DFT results

Compound  Symmetry  Method  Result
WNi₃Rh₂  Cmmm, #65  r2SCAN with spin–orbit coupling  magnetocrystalline anisotropy coefficient 0.014 MJ/m³; E_MAE 0.0066 meV per magnetic atom; spin contribution to the magnetization 0.06 T
CuMnGeS4  Imma  r2SCAN with spin–orbit coupling  magnetocrystalline anisotropy coefficient 0.040 MJ/m³; E_MAE 0.031 meV per magnetic atom; μ₀H_K 0.31 T; magnetic hardness parameter κ 0.69; upper bound on (BH)_max 21 kJ/m³
HfFe6Ge6  P6/mmm  r2SCAN with spin–orbit coupling  magnetocrystalline anisotropy coefficient -1.64 MJ/m³; E_MAE -0.31 meV per magnetic atom
CoNi₁₄Cu  Amm2, #38  r2SCAN with spin–orbit coupling  magnetocrystalline anisotropy coefficient 0.025 MJ/m³; E_MAE 0.0018 meV per magnetic atom
MgFe3Rh4  R-3m  r2SCAN with spin–orbit coupling  magnetocrystalline anisotropy coefficient 0.36 MJ/m³
V2CSe  P63/mmc  r2SCAN with spin–orbit coupling  magnetocrystalline anisotropy coefficient 0.0013 MJ/m³; E_MAE 0.0002 meV per magnetic atom
VNi₁₄Ga  P4/mmm, #123  r2SCAN with spin–orbit coupling  magnetocrystalline anisotropy coefficient 0.53 MJ/m³; E_MAE 0.044 meV per magnetic atom; μ₀H_K 3.0 T; magnetic hardness parameter κ 1.83; upper bound on (BH)_max 40 kJ/m³
MnC₆H₂O₄N₂·2H₂O  P-1, #2  r2SCAN with spin–orbit coupling  magnetocrystalline anisotropy coefficient 0.010 MJ/m³; E_MAE 0.013 meV per magnetic atom
Fe₃InSnS₂  R-3m, #166  r2SCAN with spin–orbit coupling  magnetocrystalline anisotropy coefficient 0.035 MJ/m³; E_MAE 0.0086 meV per magnetic atom; μ₀H_K 0.13 T; magnetic hardness parameter κ 0.30; upper bound on (BH)_max 57 kJ/m³
V₂Pd₆Zn  Fmmm, #69  r2SCAN with spin–orbit coupling  magnetocrystalline anisotropy coefficient 0.17 MJ/m³; E_MAE 0.070 meV per magnetic atom
ZrNbNi2Ge4  P4mm  r2SCAN with spin–orbit coupling  magnetocrystalline anisotropy coefficient 0.092 MJ/m³; E_MAE 0.036 meV per magnetic atom
TiFePd14  P4/mmm  r2SCAN with spin–orbit coupling  magnetocrystalline anisotropy coefficient -0.15 MJ/m³; E_MAE -0.22 meV per magnetic atom
NH4Fe(HAsO4)2  P-1  r2SCAN with spin–orbit coupling  magnetocrystalline anisotropy coefficient 0.032 MJ/m³; E_MAE 0.036 meV per magnetic atom
Ti₃Mn₂Co  P4/mmm, #123  r2SCAN with spin–orbit coupling  magnetocrystalline anisotropy coefficient -0.24 MJ/m³; E_MAE -0.039 meV per magnetic atom
Y₃Fe₇B₂  R-3m, #166  r2SCAN with spin–orbit coupling  magnetocrystalline anisotropy coefficient -0.11 MJ/m³; E_MAE -0.017 meV per magnetic atom
ZrFePd₆  P4/mmm, #123  r2SCAN with spin–orbit coupling  magnetocrystalline anisotropy coefficient -0.043 MJ/m³; E_MAE -0.033 meV per magnetic atom